r2SCAN+rVV10 gives ZrO$_2$ in the tetragonal P42/nmc phase with 6.25% germanium substitution on the cation sublattice (epitaxial constraint: polar phase (111), biaxial strain +1%, orientation of lowest energy for this phase, 1 SQS, Zr$_{30}$Ge$_2$O$_{64}$) an average Born effective charge of Ge of 3.88 e, an average Born effective charge of Zr of 5.40 e and an average Born effective charge of O of -2.65 e.
r2SCAN+rVV10 gives tetragonal (P42/nmc) Hf0.5Zr0.5O2 with Ge on 3.12% of the cation sites (stress-free, one quasi-random Zr16Hf15GeO64 cell) an average Born effective charge of Ge of 3.85 e, an average Born effective charge of Hf of 5.31 e, an average Born effective charge of Zr of 5.40 e and an average Born effective charge of O of -2.65 e.